formula & case & theory & remark & result \\
\hline
amorphous SiO2 with 4.1 OH per nm² & reaction O-H* + Mo(NtBu)2(NMe2)2 → O-Mo(NtBu)2(NMe2)* + HNMe2 (Mo(NtBu)2(NMe2)2 = bis(tert-butylimido)bis(dimethylamido)molybdenum) at a full inhibitor layer of acetic acid (bound by AcOH + OH* → C2H3O2* + H2O; 3.4 per nm²), 1.45 nm² cell & r2SCAN+rVV10 & not checked against measurements; an unconfirmed saddle; one patch of a glass that a learned potential made; the slab has a lower form & TS energy relative to separated reactants -0.28 eV; activation energy from the adsorbed state 0.60 eV \\
clean TiN(100) surface & reaction RuCp2 → C10H9Ru* + H* (by C-H scission, with the H going to the surface's N; RuCp2 = bis(cyclopentadienyl)ruthenium) at a full inhibitor layer of trimethoxy(propyl)silane (bound by Si(nPr)(OMe)3 → SiC5H13O2* + CH3O*; 1.7 per nm²), 1.78 nm² cell & optB88-vdW//r2SCAN+rVV10 & not checked against measurements & TS energy relative to separated reactants 1.54 eV; activation energy from the adsorbed state 2.14 eV; ΔE_TS, inhibited minus uninhibited surface, each at its best site 1.23 eV; ΔE_rxn (separated reactants → adsorbed products) 1.29 eV \\
amorphous HfO2 with 6.7 OH/nm² & reaction Ru(tmm)(CO)3 → Ru(tmm)(CO)2* + CO (Ru(tmm)(CO)3 = tricarbonyl(trimethylenemethane)ruthenium) at a full inhibitor layer of ethanol (bound by EtOH + OH* → C2H5O* + H2O; 5.9 per nm²), less one molecule per cell,, 1.19 nm² cell & r2SCAN+rVV10 & not checked against measurements; one patch of a glass that a learned potential made & TS energy relative to separated reactants 1.67 eV; activation energy from the adsorbed state 2.34 eV; ΔE_TS, inhibited minus uninhibited surface, each at its best site 0.97 eV; ΔE_rxn (separated reactants → adsorbed products) 1.47 eV; ΔE_rxn (separated reactants → separated products) 1.94 eV \\
clean (110) facet of W & reaction Hf(OtBu)4 → C16H35HfO4* + H* (by C-H scission; Hf(OtBu)4 = tetrakis(tert-butoxo)hafnium) at a full inhibitor layer of 3-hexyne (bound by hexyne → C6H9* + ½ H2; 3.4 per nm²), 1.48 nm² cell & optB88-vdW//r2SCAN+rVV10 & not checked against measurements & TS energy relative to separated reactants 1.81 eV; activation energy from the adsorbed state 2.94 eV; ΔE_TS, inhibited minus uninhibited surface, each at its best site 4.16 eV; ΔE_rxn (separated reactants → adsorbed products) 1.25 eV \\